compound & space group & theory & result \\
\hline
Ca$_{2}$O$_{6}$PbU & R3 & DFT-r2SCAN & conduction-band density-of-states effective mass 41 m_0; conduction-band effective DOS at room temperature 6.5e+21 cm⁻³; energy distance from the lowest conduction band to the next 0.63 eV; hole eff. mass 3.1 m_0; hole density-of-states effective mass 8.0 m_0; effective density of states in the valence band at room temperature 5.7e+20 cm⁻³ \\
La$_{3}$Rh$_{7}$Zn$_{2}$ & R-3m & DFT-r2SCAN & volume per atom 17.9 Å3/atom \\
As$_{2}$LaPd$_{2}$ & P4/nmm & DFT-r2SCAN & ΔH$_{f}$ -1.01 eV atom⁻¹ \\
Ca4As2Te & Fd-3m & r2SCAN+rVV10 & m$_{e}$* 0.54 m_0 \\
Ag$_{5}$GeY$_{6}$ & Cmmm & DFT-r2SCAN & λ at the reflectance dip 420 nm; reflectance at the dip 36 % \\
Ti3SBr6Cl & P3m1 & r2SCAN+U+rVV10 & conduction-band density-of-states effective mass 6.9 m_0; conduction-band effective DOS at room temperature 4.6e+20 cm⁻³; E(next same-spin CB) − E(lowest CB) 0.09 eV; hole eff. mass 17 m_0; hole density-of-states effective mass 14 m_0; effective density of states in the valence band at room temperature 1.4e+21 cm⁻³ \\
Li$_{6}$NpO$_{6}$ & R-3m & r2SCAN+U & Bader volume averaged over Li sites 3.1 Å³; Bader volume averaged over Np sites 14.3 Å³; Bader volume averaged over O sites 18.3 Å³ \\
AgPd$_{4}$Pt$_{3}$ & C2/m & DFT-r2SCAN & magnetization 0.23 T; spin polarization at E$_{F}$ -42 % \\
CuInGa & P42/mmc & DFT-r2SCAN & Bader volume averaged over Cu sites 15.8 Å³; Bader volume averaged over In sites 20.8 Å³; Bader volume averaged over Ga sites 18.8 Å³ \\
ordered Hf$_{0.1875}$Zr$_{0.8125}$ & Amm2 & DFT-r2SCAN & volume per atom 23.3 Å3/atom \\
C30H34O2 & P-1 & r2SCAN+rVV10 & energy offset between the first and second valence bands 0.16 eV \\
Co$_{3}$Ga$_{2}$Ho & P6/mmm & DFT-r2SCAN & n(Ga 4p) per atom summed over filled states 2.5; DOS-weighted average of E − E$_{F}$ over occupied Ga 4p states -3.69 eV \\